Calculated properties

Compound & Symmetry & Functional & Distance to the next valence band of its spin [eV] \\
\hline
RaCoOsO6 & P312 & r²SCAN+U & 0.60 \\